First-principles data

Q: What does r2SCAN+rVV10 give for arsenious oxide (C2)?
A: The valence-band density-of-states effective mass is 1.6 m_0, the valence band effective density of states Nv at 300 K is 5.1e+19 cm⁻³ and the splitting of the top two valence bands is 1.46 eV.

Q: What does r2SCAN+rVV10 give for Hg1 O1 Tl1 (C2/m)?
A: The valence-band density-of-states effective mass is 1.7 m_0, the valence band effective density of states Nv at 300 K is 5.7e+19 cm⁻³ and the splitting of the top two valence bands is 1.50 eV.